Simulation summary

[r2SCAN+rVV10//rev-vdW-DF2] adlayer of TaCp on Si-terminated TaSi2(10-12), 2.04 nm² cell (remark: not checked against measurements): integral formation energy per adsorbate at 0.5 nm⁻², Ta(s)/CH4(g)/H2(g) references = 4.02 eV, integral formation energy per adsorbate at 1.0 nm⁻², Ta(s)/CH4(g)/H2(g) references = 4.03 eV, integral formation energy per adsorbate at 1.5 nm⁻², Ta(s)/CH4(g)/H2(g) references = 4.21 eV
[r2SCAN+rVV10//rev-vdW-DF2] CH3C(ads) on Cu(111), 0.9 nm² cell: average formation energy per adsorbate with respect to CH4 and H2 gases, 1.1 adsorbates/nm² = 2.94 eV, average formation energy per adsorbate with respect to CH4 and H2 gases, 2.2 adsorbates/nm² = 2.91 eV, average formation energy per adsorbate with respect to CH4 and H2 gases, 3.3 adsorbates/nm² = 2.89 eV, average formation energy per adsorbate with respect to CH4 and H2 gases, 4.4 adsorbates/nm² = 2.87 eV, average formation energy per adsorbate with respect to CH4 and H2 gases, 5.5 adsorbates/nm² = 2.94 eV, average formation energy per adsorbate with respect to CH4 and H2 gases, 6.7 adsorbates/nm² = 3.00 eV
[rev-vdW-DF2] atomic H adlayer on Si-terminated tetragonal WSi2(112), 1.24 nm² cell (remark: not checked against measurements): E_form per adsorbate (mean, 16.9 nm⁻², H2(g) reference) = -0.17 eV
[r2SCAN+rVV10//rev-vdW-DF2] rhodium (111) substrate carrying an adsorbed layer of atomic silicon, 1.01 nm² cell (remark: the slab's lower magnetic state isn't used): average formation energy per adsorbate with respect to SiH4 and H2 gases, 13.9 adsorbates/nm² = -1.09 eV, average formation energy per adsorbate with respect to SiH4 and H2 gases, 15.9 adsorbates/nm² = -0.97 eV
[rev-vdW-DF2] an adlayer of OH on Mo(111), 1.2 nm² cell (remark: the surface itself rearranges; at best metastable in rev-vdW-DF2): average formation energy per adsorbate with respect to H2O and H2 gases, 14.1 adsorbates/nm² = -1.07 eV
[optB88-vdW//rev-vdW-DF2] CH3O overlayer on Al3Sc(111) with both Al and Sc exposed, 1.16 nm² cell (remark: not checked against measurements; the surface itself rearranges; at best metastable in rev-vdW-DF2; may be far too high, as forms that rebuild the surface were set aside): coverage-dependent average formation energy per adsorbate, θ = 12.1 nm⁻², relative to CH4, H2O and H2 in the gas phase = 0.06 eV
[RPBE//rev-vdW-DF2] an adlayer of atomic Ni on Ni-terminated δ-Ni2Si(100) (axes b < a < c), 1.05 nm² cell (remark: not checked against measurements): adsorbate formation energy averaged over the layer, 1.0 nm⁻², taking Ni(s) as the zero of energy for Ni = -0.08 eV, adsorbate formation energy averaged over the layer, 22.9 nm⁻², taking Ni(s) as the zero of energy for Ni = 0.17 eV
[r2SCAN+rVV10//rev-vdW-DF2] adlayer of RuCp on Ru(10-15), 1.35 nm² cell (remark: not checked against measurements; a forced packing, past saturation): integral formation energy per adsorbate at 5.2 nm⁻², Ru(s)/CH4(g)/H2(g) references = 6.05 eV
[r2SCAN+rVV10//rev-vdW-DF2] cyclopentadienyl adsorbates on platinum (111), 1.29 nm² cell (remark: not checked against measurements): average formation energy per adsorbate with respect to CH4 and H2 gases, 0.8 adsorbates/nm² = 4.26 eV, average formation energy per adsorbate with respect to CH4 and H2 gases, 1.6 adsorbates/nm² = 4.41 eV, average formation energy per adsorbate with respect to CH4 and H2 gases, 2.3 adsorbates/nm² = 4.47 eV, average formation energy per adsorbate with respect to CH4 and H2 gases, 3.1 adsorbates/nm² = 4.72 eV
[rev-vdW-DF2] OH on CsCl-type RuSi(110) with mixed Ru/Si termination, 0.97 nm² cell (remark: not checked against measurements; at best metastable in rev-vdW-DF2; lies above a mixture of thinner and denser layers in rev-vdW-DF2): average formation energy per adsorbate with respect to H2O and H2 gases, 12.3 adsorbates/nm² = -0.34 eV
[r2SCAN+rVV10//rev-vdW-DF2] adsorbed NH2 on the Si-terminated (112) surface of tetragonal MoSi2, 1.24 nm² cell (remark: not checked against measurements; the surface itself rearranges; may be far too high, as forms that rebuild the surface were set aside): average formation energy per adsorbate with respect to NH3 and H2 gases, 16.1 adsorbates/nm² = -0.25 eV
[rev-vdW-DF2] an adlayer of atomic N on Sc/Si-terminated ScSi(010) (axes c < a < b), 1.16 nm² cell (remark: not checked against measurements; the surface itself rearranges; lies above a mixture of thinner and denser layers in rev-vdW-DF2; the thin slab's top layer has slid): E_form per adsorbate (mean, 12.0 nm⁻², N2(g) reference) = -1.30 eV
[r2SCAN+rVV10//rev-vdW-DF2] an adlayer of CH3C on Si-terminated CoSi2(111), 1.12 nm² cell (remark: not checked against measurements; the surface itself rearranges; lies above a mixture of thinner and denser layers in rev-vdW-DF2): average formation energy per adsorbate with respect to CH4 and H2 gases, 2.7 adsorbates/nm² = 2.59 eV, average formation energy per adsorbate with respect to CH4 and H2 gases, 4.5 adsorbates/nm² = 2.55 eV
[rev-vdW-DF2] an adlayer of acac on Al/Rh-terminated RhAl(110), 1.01 nm² cell, acac: acetylacetonate (remark: not checked against measurements): coverage-dependent average formation energy per adsorbate, θ = 1.0 nm⁻², relative to CH4, H2O and H2 in the gas phase = 4.30 eV, coverage-dependent average formation energy per adsorbate, θ = 2.0 nm⁻², relative to CH4, H2O and H2 in the gas phase = 4.16 eV, coverage-dependent average formation energy per adsorbate, θ = 3.0 nm⁻², relative to CH4, H2O and H2 in the gas phase = 4.22 eV, coverage-dependent average formation energy per adsorbate, θ = 4.0 nm⁻², relative to CH4, H2O and H2 in the gas phase = 4.47 eV
[rev-vdW-DF2] an adlayer of CH3C on Si-terminated IrSi(011) (axes b < a < c), 1.57 nm² cell (remark: not checked against measurements; the surface itself rearranges; lies above a mixture of thinner and denser layers in rev-vdW-DF2): average formation energy per adsorbate with respect to CH4 and H2 gases, 8.3 adsorbates/nm² = 2.46 eV
[RPBE//rev-vdW-DF2] I adlayer on the mixed Ni/Si-terminated NiSi(111) surface, 1.16 nm² cell (remark: not checked against measurements): E_form per adsorbate (mean, 0.9 nm⁻², I2(g) reference) = -1.33 eV, E_form per adsorbate (mean, 1.7 nm⁻², I2(g) reference) = -1.33 eV, E_form per adsorbate (mean, 2.6 nm⁻², I2(g) reference) = -1.33 eV, E_form per adsorbate (mean, 3.5 nm⁻², I2(g) reference) = -1.13 eV, E_form per adsorbate (mean, 4.3 nm⁻², I2(g) reference) = -1.02 eV, E_form per adsorbate (mean, 5.2 nm⁻², I2(g) reference) = -0.93 eV